DFT results

When an unsupported (001) nanosheet comprising 6 cationic layers of orthorhombic Pca21-Hf0.5Zr0.5O2 (polar axis c, Hf and Zr in alternate planes, with 1 × (O added as a peroxide) on each face per 26 Å² cell, faces named by its polarization as cut) is calculated with r2SCAN on r2SCAN+rVV10 geometries (remark: not checked against measurements; the film left that phase as it relaxed, and what it became depends on the search; rough, as the bare film leaves this phase), the energy of the peroxide-bearing film minus that of the bare film and the O2 consumed, per added O is 0.141 eV.
When free-standing wz-AlN(0001) (bulk space group P6_3mc, thickness of 6 cation layers) (2×2 supercell, 3 NH2⁻ adsorbed on the positive surface and as many H⁺ on the negative surface per 33 Å² cell) is calculated with r2SCAN+rVV10 (remark: not checked against measurements; the bare film is only metastable), the E(products) − E(reactants) per pair of charges put on the faces when the bare slab takes up NH3 is -4.630 eV.
When a nonpolar o-phase (Pbcn) HfO2 (101) film with 8 layers of metal ions and vacuum on both sides (Miller indices referred to a 4.9 × 5.7 × 5.2 Å cell, 2 H2O adsorbed per 41 Å² surface cell on each side) is calculated with r2SCAN on r2SCAN+rVV10 geometries (remark: the same calculation in r2SCAN+rVV10 missed its lab check; the bare film is only metastable), the adsorption energy per H2O relative to the bare film (negative if favorable) is -1.775 eV.
When an isolated slab with 6 metal-atom layers built from bulk P42/nmc ZrO2 in the (110) orientation (Miller indices referred to a 3.6 × 3.6 × 5.2 Å cell, 1 HF adsorbed per 26 Å² surface cell on each side) is calculated with one-shot HSE06 on r2SCAN+rVV10 orbitals and geometries (remark: not checked against measurements; the bare film is only metastable; it may have no barrier to the lower form; only metastable), the adsorption energy per HF relative to the bare film (negative if favorable) is -2.131 eV.
When a freestanding (001)-oriented film of θ-phase Al2O3 (C2/m, 6 cation layers thick) (indexing cell 11.8 × 2.9 × 5.6 Å, surface cell 2×1, H2O coverage per face: 3 per 34 Å²) is calculated with one-shot HSE06 on r2SCAN+rVV10 orbitals and geometries (remark: the same calculation in r2SCAN+rVV10 missed its lab check), the adsorption energy per H2O relative to the bare film (negative if favorable) is -1.628 eV.
When an isolated TiO2(100) slab of 8 cation layers cleaved from bulk anatase (I41/amd) (2×1 supercell, 4 NH3 adsorbed on each surface per 72 Å² cell) is calculated with r2SCAN+rVV10, the adsorption energy per NH3 relative to the bare film (negative if favorable) is -0.882 eV.